Computed values

Formula	Symmetry	Method	Formation energy [eV per atom]
CoIr2Tc4W	Amm2	DFT (r2SCAN)	-0.12